Simulation summary

Within harmonic transition-state theory on optB88-vdW//rev-vdW-DF2, the reaction Rh(EtCp)(cod)* → Rh(cyclo[C(CHCH3)CHCHCHCH])(cod)* + H* on Rh(211) precovered with 7.9 NH per nm² (1.78 nm² cell, cod: 1,5-cyclooctadiene) (remark: the same calculation in rev-vdW-DF2 missed its lab check on clean surfaces' barriers; may be too fast, as any rise to the separated fragments isn't counted) is found to have a log10 of the rate constant of the forward reaction in s⁻¹ at 200 °C of 5.0, a log10 of the rate constant of the forward reaction in s⁻¹ at 300 °C of 6.3 and a log10 of the rate constant of the forward reaction in s⁻¹ at 400 °C of 7.2.
Within DFT-r2SCAN, dissolved Rh in Mo3Si in Pm-3n (rich limits set by the pure elements or spontaneous vacancies, ignoring other compounds) (remark: this method missed its lab check; this route is in doubt) is found to have a Q (V_Mo mechanism, equilibrium, Mo-rich, from the most stable site) of 5.13 eV and an equilibrium activation energy for diffusion by the Mo vacancy mechanism, relative to its most stable site (Si-rich limit) of 3.99 eV.
Within r2SCAN ΔSCF on r2SCAN+rVV10 geometries, an F atom (bonded to C, and to Hf of the surface; F-C 1.43 Å, F-surface Hf 2.43 Å) of intact adsorbed hexafluorobutadiene on clean monoclinic HfO₂(001) surface (coverage 0.95 per nm²) (remark: its lab check passed, but had no case like this; the surface is metastable, as it has a lower form; at best metastable, as a reacted form is lower; a bond of the surface opens) is found to have a binding energy Eb of the fluorine 1s level with respect to the vacuum level of the surface without adsorbates (calibrated to one measured line) of 692.91 eV.
Within harmonic transition-state theory on rev-vdW-DF2, the reaction Cu(hfac)(cod)* → Cu(CF3C(O)CC(CF3)O)(cod)* + H* on Al-terminated θ-CuAl2(001) precovered with 3.8 C2H5 per nm² (1.83 nm² cell, cod: 1,5-cyclooctadiene, hfac: hexafluoroacetylacetonate) (remark: this method missed its lab check on clean surfaces' barriers; the surface itself rearranges; the layer rearranges into a higher form than its reference, and a lower one may exist; may be too fast, as any rise to the separated fragments isn't counted) is found to have a log10 of the reactive sticking probability at 300 °C, assuming no blocking by the layer of -6.3.